Calculated properties

Compound & Symmetry & System & Theory & Remark & Mean electronic relative permittivity & lab value \\
\hline
CuAu-ordered GaAlAs₂ & - & - & DFT-PBE & doubtful & 11.98 & - \\
wurtzite GaP & P63mc & +1.2% uniaxial strain along [11-20] & DFT-PBE & doubtful & 10.38 & unstrained GaP (F-43m): electronic permittivity = 9.1 (300 K) \\